First-principles data

At the RPBE//rev-vdW-DF2 level, Mo(CH2CHCHCH2)3_ads on molybdenum (110) (remark: the same calculation in rev-vdW-DF2 missed its lab check on binding energies; some starts fell apart, so it may be short-lived) shows a harmonic free energy of adsorption at 10 Pa and 200 °C of -1.91 eV, a harmonic free energy of adsorption at 10 Pa and 300 °C of -1.60 eV and a harmonic free energy of adsorption at 10 Pa and 400 °C of -1.30 eV. At the optB88-vdW//rev-vdW-DF2 level, HF on Si-terminated hexagonal MoSi2(10-11) (remark: the same calculation in rev-vdW-DF2 missed its lab check on binding energies) shows a harmonic free energy of adsorption at 10 Pa and 200 °C of 0.67 eV, a harmonic free energy of adsorption at 10 Pa and 300 °C of 0.85 eV and a harmonic free energy of adsorption at 10 Pa and 400 °C of 1.03 eV. According to r²SCAN+rVV10//rev-vdW-DF2, CH2CCH2 adsorbed on the Al/Ir-terminated IrAl(110) surface (remark: the same calculation in rev-vdW-DF2 missed its lab check on binding energies) has a harmonic free energy of adsorption at 10 Pa and 200 °C of -0.65 eV, a harmonic free energy of adsorption at 10 Pa and 300 °C of -0.38 eV and a harmonic free energy of adsorption at 10 Pa and 400 °C of -0.11 eV. According to optB88-vdW//rev-vdW-DF2, adsorbed Si(CH3)3(N(C(CH3)(NCH3))(CH3)) on the Ru(0001) surface (remark: the same calculation in rev-vdW-DF2 missed its lab check on binding energies) has a harmonic free energy of adsorption at 10 Pa and 200 °C of -0.36 eV, a harmonic free energy of adsorption at 10 Pa and 300 °C of 0.00 eV and a harmonic free energy of adsorption at 10 Pa and 400 °C of 0.35 eV. According to rev-vdW-DF2, CF4 adsorbed on Ir(111) (remark: this method missed its lab check on binding energies) has a harmonic free energy of adsorption at 10 Pa and 200 °C of 0.89 eV, a harmonic free energy of adsorption at 10 Pa and 300 °C of 1.09 eV and a harmonic free energy of adsorption at 10 Pa and 400 °C of 1.29 eV. According to optB88-vdW//rev-vdW-DF2, Rh(C2H4)2Cp adsorbed on Rh(211) (remark: the same calculation in rev-vdW-DF2 missed its lab check on binding energies; some starts fell apart, so it may be short-lived) has a harmonic free energy of adsorption at 10 Pa and 200 °C of -1.50 eV, a harmonic free energy of adsorption at 10 Pa and 300 °C of -1.19 eV and a harmonic free energy of adsorption at 10 Pa and 400 °C of -0.89 eV.